Computed values

Compound & Space group & System & Theory & Remark & Energy of substitution [eV] \\
\hline
monoclinic K$_3$BAs$_2$ & No. 15 & Te replacing As, 1 out of 8 & PBEsol & - & 0.54 \\
Ni2AgIn & P-6m2 & Hg substituting for Ag (site 2 of 3), 1 in 9 & LDA & doubtful: it includes the strain energy of another functional's geometry & -0.55 \\
triclinic Cd$_3$In$_2$GeO$_8$ & No. 1 & Sb replacing Cd (site 1 of 3), 1 out of 6 & r²SCAN & - & 0.90 \\
Fe3Co5 & P4mm & Mo substituting for Fe (site 1 of 3), 1 in 12 & vdW-DF2 & doubtful: it includes the strain energy of another functional's geometry & 0.94 \\
orthorhombic SrCuO$_2$ & - & W replacing Cu, 1 out of 8 & mBEEF & doubtful: it includes the strain energy of another functional's geometry & -0.75 \\
Nb2C & P-3m1 & Si substituting for C, 1 in 9 & SevenNet-0 (machine-learned potential) & - & 2.66 \\
Cu2HgSiS4 & Pmn21 & Ru substituting for Si, 1 in 4 & r²SCAN+D3(BJ)-ATM & - & 1.89 \\
monoclinic Sc$_3$Cu$_2$Ga$_9$ intermetallic & No. 12 & Hf replacing Sc (next to 2 Cu and 10 Ga), 1 out of 6 & r²SCAN+SOC & doubtful: it includes the strain energy of another functional's geometry & 0.85 \\